Simulation summary

Within r2SCAN+rVV10, HfO2:Ti (Pca2₁, Ti on 6.25% of cation sites) ((111) layer biaxially strained by +3%, one Hf30Ti2O64 quasirandom cell, no configurational averaging) is found to have a mean Born effective charge of Ti of 5.25 e, a mean Born effective charge of Hf of 5.23 e and a mean Born effective charge of O of -2.62 e.